Calculated properties

tetragonal Zn2Sr3O4I2 [I4/mmm] / r2SCAN+rVV10 / volume 19.7 Å³ per atom
Sr2TeS [R-3m] / DD-r2SCANH with spin-orbit coupling / DD-r²SCANH direct–fundamental gap difference E_g,dir − E_g 0.89 eV
rhombohedral AsBr3Cl14 [R3] / r2SCAN+D4 / signed distance to the hull of all other phases (positive above) 26 meV/atom
tetragonal Al4BeTi2Si [P4/mmm] / DFT-r2SCAN / ρ_calc 3.43 g/cm³ / signed distance to the hull of all other phases (positive above) 115 meV/atom / E_coh 4.35 eV/atom / density of states at the Fermi level 0.39 per eV per atom
monoclinic ordered Na0.5Li0.5CuO2 [Cm] / DFT-HSE06 / calculated band gap 2.05 eV
cubic PdAgF3 [Pm-3m] / DFT-r2SCAN / ρ_calc 6.04 g/cm³ / signed distance to the hull of all other phases (positive above) 103 meV/atom / E_coh 3.14 eV/atom
cubic OsCoTaGe [F-43m] / DFT-r2SCAN / E_form -0.20 eV/atom
InCrO3 [Pnma] / r2SCAN+U / E_form -2.12 eV/atom
orthorhombic molybdenum tetrafluoride [Fmmm] / r2SCAN+U / ρ_calc 4.40 g/cm³ / signed distance to the hull of all other phases (positive above) 50 meV/atom
scheelite-type ZnCaF4 / G₀W₀@r2SCAN / calculated minimum direct gap minus fundamental gap from G0W0, excluding exciton binding 0.00 eV
tetragonal FeCuCs2Br6 [I4/mmm] / r2SCAN+rVV10 / E_form -1.21 eV/atom
fluorite-type manganese(II) fluoride, double counting: following, kelvin: 600 / PBEsol+DMFT at 600 K, paramagnetic / calculated energy gap of the paramagnetic state from dynamical mean-field theory 6.2 eV / largest long-lived local moment of the paramagnet along a single axis from dynamical mean-field theory 4.9 μ_B / maximum DMFT instantaneous local moment √⟨m_z²⟩ 4.94 μ_B; vs expt.: MnF2 (rutile, P42/mnm): band gap = 9.0 eV
trigonal LuLiO2 [P3m1] / PBE0 / volume 12.5 Å³ per atom
CaPb(CN2)2 [R-3m] / r2SCAN+rVV10 / volume 15.7 Å³ per atom
cubic Co7Fe7Si2 [P-43m] / DFT-r2SCAN / volume 11.2 Å³ per atom
KC2N3 [R3] / r2SCAN+rVV10 / E_form -0.24 eV/atom
CoZrBr6 [P-31c] / r2SCAN+U / volume 31.1 Å³ per atom
rhombohedral Au3Na2RbSb2 [R-3m] / DFT-HSE06 / calculated E_g^dir 0.70 eV
cubic CdNi4Lu [F-43m] / DFT-r2SCAN / ρ_calc 10.55 g/cm³ / signed distance to the hull of all other phases (positive above) -41 meV/atom / E_coh 4.34 eV/atom / density of states at the Fermi level 0.67 per eV per atom
rhombohedral LuB3O6 [R3] / DFT-r2SCAN / bulk elastic modulus 186 GPa
tetragonal rubidium silver bismuth chloride [I4/m] / r2SCAN+rVV10 / ρ_calc 3.96 g/cm³ / signed distance to the hull of all other phases (positive above) 12 meV/atom / E_coh 3.12 eV/atom
trigonal FeNiLiO3 [P3m1] / DFT-r2SCAN / volume 9.2 Å³ per atom
monoclinic TiCrTl2Cl6 [C2/m] / DFT-r2SCAN / ρ_calc 4.56 g/cm³ / E_coh 3.45 eV/atom
monoclinic HfScCsO4 [P2_1/m] / DFT-r2SCAN / net magnetic moment μ 0.00 μ_B/atom